A surface Si atom (bonded to 3 Si, and to Zr of the adsorbate; level with the adsorbate-free surface's top heavy atom) beside the adsorbed product of the step Si-H* + ZrCl4 → Si-ZrCl3* + HCl on H-terminated Si(100)-(2×1) (one H per dimer atom) (surface concentration Γ = 0.85 nm⁻²) was studied in r²SCAN+rVV10 (remark: the product may have lower forms), where its min. Si-Si bond distance equals 2.36 Å, its longest Si-Si bond distance equals 2.43 Å and its Si–Zr bond length to the adsorbate equals 2.68 Å.